DFT results

Ba1 Te2 (I4/mcm, no. 140)
functional: DFT-HSE06
computed least direct gap: 1.94 eV

Br2 F1 Hf1 (C2/m, no. 12)
functional: DFT-HSE06
computed least direct gap: 1.72 eV

Cr1 Lu1 O3 (Pnma, no. 62)
functional: DFT-PBE
computed least direct gap: 1.54 eV

Br1 Ir1 Te1 (P63mc, no. 186)
functional: r2SCAN+rVV10
computed least direct gap: 1.67 eV